Calculated properties

| Compound | Symmetry | Functional | CBM effective mass [m_e] |
|---|---|---|---|
| MgZn3Ge2O8 | Cm | DFT-PBEsol | 0.23 |
| monoclinic BeCd₃Se₂Te₂ | C2, monoclinic | WC | 0.09 |